non-crystalline SiO$_2$ carrying 4.1 OH per nm² of surface, C atom (in C3H8ClOSi; bonded to 2 H and 2 C) of the adsorbed product of the step O-Si(nPr)Cl2* + H2O → O-Si(nPr)Cl(OH)* + HCl (earlier: Si(nPr)Cl3 binds at O-H and loses Cl as HCl), coverage 0.69 per nm²; r2SCAN+rVV10 (remark: one small patch, and a learned potential made the glass; the surface is metastable, as it has a lower form; the product may have lower forms); internuclear distance of the carbon-hydrogen bond 1.09 Å; smallest bond length d(C–C) 1.52 Å; longest C–C bond 1.54 Å; height relative to the topmost heavy atom of the surface before adsorption 1.4 Å
a-InGaZnO (In:Ga:Zn = 1:1:2), Zn atom (bonded to 4 O at 1.95 to 2.08 Å), defect-free, quenched sample 6; LAK on r2SCAN geometries (remark: such values missed their lab check; a learned potential made the glass); ⁶⁷Zn quadrupole coupling constant (C_Q) 17.7 MHz
the gas-phase ion-pair formation e⁻ + La(OH)2 → La(OH)⁺ + OH⁻ + e⁻; r2SCAN-D4//ωB97X-D3(BJ) (remark: not checked against measurements); thermochemical threshold at 0 K 8.83 eV
wurtzite zinc oxide, Al replacing Zn, charge +1, no free-carrier scattering, 1e20 defects/cm³, averaged over directions; r2SCAN + T-matrix and Boltzmann transport (remark: this method missed its lab check on dopants that give free carriers; the defect's scattering is probably a little low); κ$_{lat}$ at 300 K with the defect modeled as a pure force-constant perturbation 41.9 W/m-K
gas-phase dissociative electron attachment e⁻ + BCl2(NMe2) → BCl(NMe2)⁻ + Cl; ωB97M-V//ωB97X-D3(BJ) (remark: not checked against measurements); thermochemical threshold at 0 K 4.60 eV
Si(110), with one H on each top Si atom, reaction PCl3 → PCl2* + Cl* (opening one of the surface's Si-Si bonds), 1.25 nm² cell, gas at 10 Pa; transition-state theory on HSE06-D3(BJ)//r2SCAN+rVV10 (remark: r2SCAN+rVV10 missed its lab check on sticking probabilities; with estimated vibrations); log k (base 10, k in s⁻¹) for the surface reaction from the adsorbed state at 250 °C -11.7
monoclinic gallium oxide, Ca replacing Ga, in its lowest form at each charge; DD-r2SCAN (remark: the supercell may bias an open shell's anisotropy; not checked against measurements); lowest of the three principal elastic dipole components, charge +1, Fermi level pinned to the VBM (positive = lattice dilation) 12.6 eV; elastic dipole P$_{mid}$ (intermediate eigenvalue, positive for outward expansion of the crystal), charge +1, E$_F$ = VBM 17.0 eV; largest principal value of the elastic dipole tensor in charge state +1 with the Fermi level at the VBM (positive for lattice expansion) 21.0 eV
single gas-phase pair of neutral Ca and Cs atoms, lowest electronic state found, head-on collision, by centre-of-mass energy; scalar-relativistic MP2 (remark: not checked against measurements; less sure, as one determinant describes the pair poorly); minimum interatomic separation R$_{min}$ in a collision at 10 eV 1.958 Å
single Cr atom on suspended 1H-MoS$_2$ monolayer with a 21.8° 5-7 tilt grain boundary having S-S bonds; RPBE on r2SCAN+rVV10 geometries (remark: not checked against measurements; a trap on the path costs more to leave; assumes that the spin changes freely; leaving the opening costs more); through-plane migration barrier across the sheet from the landing site 0.21 eV
gas-phase ligand exchange Ti(CH3CH(CH3)O)4 + AlH3 → TiH(CH3CH(CH3)O)3 + AlH2(CH3CH(CH3)O); ωB97X-D3(BJ); length of the reacting Ti–O bond in the first reactant 1.80 Å; first-reactant Mayer bond order for the Ti–O bond that undergoes reaction 0.97; atomic charge of Ti in the first reactant from Hirshfeld population analysis 0.60 e; reacting Al-H bond distance in reactant 2 1.59 Å; Mayer bond order of the reacting Al-H bond in the second reactant 0.95; Hirshfeld partial charge on the Al atom of the second reactant 0.49 e
*SiI$_3$OH → *SiI$_2$OH + *I on t-MoSi$_2$(112) (tetragonal phase, Si-terminated); RPBE//rev-vdW-DF2 (remark: not checked against measurements); reaction energy with each species adsorbed separately -1.29 eV
lone tungsten adatom on a pseudomorphic Ag monolayer film on Ru(0001); DFT (PBEsol) (remark: the same calculation in r2SCAN+rVV10 missed its lab check on metal adatoms; the adatom is metastable, as it's lower once it enters or rearranges the surface; the added element's arrangement is assumed); atomic adsorption energy with respect to the isolated atom (negative means binding) -2.814 eV